{"formula": "zincblende AlSb", "case": "platinum interstitial", "xc": "DD-RSH-CAM", "remark": "this charge state isn't settled", "nearest-neighbour distance d_NN of Pt (neighbour: Al), charge +1 [Å]": 2.54}